Computed values

Compound	Symmetry	Case	Functional	Remark	Result
cubic Cu6TaNbSe8	F-43m	-	Boltzmann equation in r²SCAN	-	coherence fraction κ_C/(κ_P + κ_C) at 300 K from r2SCAN BTE calculations 2.12 %; r2SCAN Boltzmann-transport lattice thermal conductivity anisotropy (highest/lowest direction) at 300 K 1.00; r2SCAN BTE phonon thermal conductivity κ_ph in the direction of poorest heat conduction at 300 K 5.76 W m⁻¹ K⁻¹; mean relative phonon linewidth at 300 K (r2SCAN) 1.9 %; orientationally averaged κ_lat at 300 K from r2SCAN 5.76 W m⁻¹ K⁻¹
tetragonal Al2MoO6	P4_2/mnm	-	r²SCAN+U	-	magnetization M 0.00 Bohr magnetons per atom
hexagonal monocalcium aluminate (CaAl2O4)	P6_322	-	r2SCAN	-	TDDFT reflectance at 58.4 nm 6.1 %; TDDFT reflectance at 30.4 nm 1.19 %; TD-DFT optical penetration depth δ_p at λ = 58.4 nm 11.0 nm; TD-DFT optical penetration depth δ_p at λ = 30.4 nm 21.5 nm
orthorhombic ScTe5	Cmcm	-	r²SCAN+rVV10	-	mean free path above which phonons carry half of the heat at 300 K (Boltzmann transport, r²SCAN) 12.0 nm; four-phonon scattering fraction for heat-carrying modes at 300 K from the Boltzmann transport equation with r2SCAN 12.6 %
CdZn3S4	I-42m	-	r2SCAN	-	crystal density 4.34 g/cm3; energy relative to the most stable decomposition products 11 meV per atom; energy of cohesion 3.09 eV per atom
tetragonal AgCuHgSiS4	I-4	-	r2SCAN	-	bulk modulus 72 GPa
monoclinic scandium disilicate (Sc2Si2O7)	P2_1/c	-	r2SCAN	without LO-TO splitting	ω_max(Γ) 1209 cm^-1
orthorhombic ScB3O6	Ibam	-	HSE06	-	average volume per atom 8.9 Å^3/atom
rhombohedral CaTi(BO3)2	R-3	temperature: 300	HSE06	-	κ_ph at 300 K along the most thermally conductive direction, from the BTE at the HSE06 level 9.77 W m⁻¹ K⁻¹; isotopically pure mean κ_L at 300 K (HSE06, BTE) 8.60 W m⁻¹ K⁻¹; proportion of heat-carrying phonon scattering due to 4-phonon interactions at 300 K (Peierls-Boltzmann equation, HSE06 hybrid functional) 5.2 %; phonon MFP at 50% of cumulative κ_L at 300 K from the HSE06 Boltzmann transport equation 21.6 nm; lattice thermal conductivity κ_a at 300 K (Boltzmann transport, HSE06 hybrid functional) 9.77 W m⁻¹ K⁻¹; κ_ph,b (300 K, HSE06 BTE) 9.77 W m⁻¹ K⁻¹
Ca5Si2N6	C2/c	(110) surface	r2SCAN	-	surface energy per unit area 1.18 J m-2
tetragonal AgIn2AsTe2	I-4m2	-	HSE06	-	ν of the strongest IR band at the HSE06 level 206 cm^-1; HSE06 integrated intensity of the strongest infrared band 324 km/mol per formula unit; volume-normalized sum of all IR mode intensities calculated with HSE06 4.35 km/mol per Å³; relative contribution of the most intense peak to the total infrared intensity at the HSE06 level 39 %; frequency of the highest optical mode at Γ calculated with the HSE06 hybrid functional, neglecting LO–TO splitting 208 cm^-1
Ge2TeS2	Cc	-	strained cells' stresses (r²SCAN+rVV10)	-	longitudinal modulus used as AMSET input 14 GPa
TaW7	P4/mmm	-	the Boltzmann equation for a metal (on r²SCAN's electron-phonon coupling, with PBEsol's spin-orbit correction)	-	electron mean free path at 300 K 25.6 nm; r2SCAN electron-phonon resistivity at 300 K, SOC-corrected where applicable 5.98 micro-ohm cm; 300 K resistivity of 8-nm-wide square nanowires from r2SCAN, corrected for spin-orbit interaction where applicable 23.0 micro-ohm cm; r2SCAN Drude scattering time τ of electrons at 300 K, including any SOC correction 24.0 fs; r2SCAN electrical resistivity anisotropy ratio (max/min, including any SOC correction) 1.02; ρ_ph(300 K) along the best-conducting direction (r2SCAN, SOC-corrected where applicable) 5.94 micro-ohm cm
trigonal Mn2Fe7	P-3m1	-	r2SCAN	-	magnetization M 2.91 Bohr magnetons per atom
rhombohedral CeTh3O8	R-3m	-	r2SCAN	-	heat of formation -4.07 eV per atom
ScCu3Al2	P63/mmc	(10-13) surface	r2SCAN	-	WF 4.05 eV
orthorhombic ZnBe2Te3	Imm2	temperature: 300	r²SCAN+rVV10	-	c-axis lattice thermal conductivity at 300 K from the Boltzmann transport equation with r2SCAN 20.27 W m⁻¹ K⁻¹
tetragonal RuIn3(100) surface	P4_2/mnm	-	r2SCAN	-	surface energy per unit area 1.25 J m-2
cubic La3In5O12	Ia-3d	-	r²SCANh	without LO-TO splitting	ω_max(Γ) 669 cm^-1
tetragonal K2NaTiOF5	I4mm	-	r2SCAN	-	heat of formation -3.31 eV per atom
orthorhombic Ti3GeO8	Cmmm	temperature: 300	Boltzmann equation in r²SCAN+U+rVV10	-	r2SCAN+U+rVV10 mean lattice thermal conductivity κ_l at 300 K 8.5 W m⁻¹ K⁻¹; lowest directional κ_L at 300 K (r2SCAN+U, phonon BTE) 6.99 W m⁻¹ K⁻¹; lattice thermal conductivity anisotropy κ_max/κ_min at 300 K (r2SCAN+U, BTE) 1.42; mean phonon Γ/ω at 300 K (r2SCAN+U BTE) 4.15 %; κ_C/(κ_P + κ_C) at T = 300 K (r2SCAN+U phonon BTE) 11.32 %
orthorhombic CaIrIn4	Pmma	-	r2SCAN	-	crystal density 8.26 g/cm3; energy relative to the most stable decomposition products -17 meV per atom; energy of cohesion 3.60 eV per atom; electronic DOS g(E_F) 0.21 per eV per atom
tetragonal CuCd2InS4(111) surface	I-42m	-	r²SCAN+rVV10	may be polar	surface energy per unit area 0.79 J m-2
hexagonal Hf5Sb3N	P6_3/mcm	-	r2SCAN	-	calculated band gap E_g 0.00 eV